Computed values

[r2SCAN+rVV10] Al₄CoIr₂ in R3̄m, neutral iridium antisite on the aluminum site (13-fold site), 28-atom cell, from the pure elements: formation energy = 2.49 eV
[MACE-MPA-0 (machine-learned potential)] TaHfGe in I4/mmm, lead substitutional on germanium, 1 in 10: substitution energy = 2.23 eV
[SevenNet-l3i5 (machine-learned potential)] Sc₃Te in Cmcm: formation energy = -0.65 eV per atom
[mBEEF] potassium difluoroiodate (KIO₂F₂) in Pca2₁, (1 0 0) facet, 8.3 Å film: electron affinity = 2.24 eV
[r2SCAN] SnPbK₂As₂ in P3m1: lattice constant a = 4.214 Å, lattice constant c = 12.67 Å
[HSE06] zinc tetracyanoborate (ZnB₂C₈N₈), neutral carbon antisite on the nitrogen site (site 2 of 2) in a sheet, 19-atom cell (remark: doubtful): electron affinity = 8.60 eV
[HSE06] NbHfCN in P3m1: density of states within about 0.4 eV of the Fermi level = 0.241 states/eV per atom
[HSE06] 2H delafossite silver aluminum oxide: calculated widest gap near the Fermi level = 2.884 eV, calculated gap between filled and empty levels = 2.884 eV; vs experimental value: AgAlO2 (β, cristobalite type): band gap 2.95 eV
[PBEsol] YLaBC₂(1 0 0) in I4mm, 7.5 Å film: calculated band gap = 0.00 eV
[PBEsol+D3(BJ)] AgSrTeF in P4/nmm: calculated band gap = 1.17 eV
[SG4] GaTi₃O in Cmcm: density of states within about 0.4 eV of the Fermi level = 0.680 states/eV per atom
[r2SCAN] In₂Hf₄BN(101̄0) in P3̄m1, 11.5 Å film: surface energy = 2.32 J/m²
[PET-OMat-S (machine-learned potential)] Nb6RuPd in Pm-3: bulk modulus = 190 GPa
[HISS] tin sesquisulfide (Sn₂S₃), atomically thin sheet: electron affinity = 4.34 eV
[PET-OMAD-S (machine-learned potential)] Al₄Co₂CuRu in I4/mmm, neutral copper antisite on the ruthenium site, 32-atom cell, from the pure elements: formation energy = 0.92 eV
[r2SCAN] Sr3Cd2P4 in C2/m, C substituting for P (8-fold site), 1 in 16: substitution energy = 3.67 eV